Simulation summary

We ran HISS on a neutral V vacancy (site 1 of 5) in V12CuGe3 (space group Pmmm) (32-atom cell) and found that its DOS near EF (about ±0.4 eV) is 0.621 states/eV per atom. We ran HSE12s on the (010) surface plane of Sr6SeTe5 (space group C2/m) (thickness t = 20.8 Å) and found that its electron affinity is 2.57 eV. We ran HSE06 hybrid DFT on the (001) surface plane of Ba2NiN2 (space group I4/mmm) (thickness t = 18.9 Å) and found that its ionisation energy is 2.16 eV. When the point defect Ru_W in scheelite-type barium tungsten oxide (space group I41/a) (on 1 of 8 sublattice sites) is calculated with GGA-PBEsol, the M_tot per cell is 2 Bohr magnetons and the highest spin magnetic moment among all atomic sites is 0.863 Bohr magnetons. When the (100) surface plane of ordered RbCl0.8I0.2 (space group C2/m) (thickness t = 13.6 Å) is calculated with HSE12s, the electron affinity is 0.98 eV. We ran r2SCAN meta-GGA on the (100) surface of CsLi2Sb (space group Pmmn) (14.3 Å film) and found that its ionisation energy is 3.46 eV. We ran PBEsol+DMFT on fluorite-type nickel disilicide and found that its max. long-lived d moment (PM state) is 0.026 Bohr magnetons and its largest unscreened (instantaneous) d-shell local moment is 0.975 Bohr magnetons. We ran HSE06 hybrid DFT on the point defect Bi_Sn in ζ-Cu10Sn3 (space group P63/m) (on 1 of 6 sublattice sites) and found that its DOS near EF (about ±0.4 eV) is 0.183 states/eV per atom. We ran r2SCAN meta-GGA on the (110) surface plane of PdAu2Sn2Sb2 (space group C2/m) (thickness t = 3.9 Å) and found that its specific surface energy is 0.61 J/m². When a neutral S-on-Cu antisite in Cu3PS4 (space group P-43m) (32-atom cell) is calculated with HSE06 hybrid DFT (remark: doubtful: the run may have ended in a false, metastable or unconverged electronic or spin state), the DOS near EF (about ±0.4 eV) is 0.154 states/eV per atom. We ran r2SCAN meta-GGA on In5Te2SeS2 (space group R-3m) and found that its cell volume per atom is 26.4 Å3/atom. We ran optB88-vdW on the point defect v_Ge× (5-fold site) in La2Pd4Ge3Si (space group P-4m2) (30-atom cell, chemical potentials of the pure elements) (remark: doubtful: it includes the strain energy of another functional's geometry) and found that its formation enthalpy is 2.26 eV.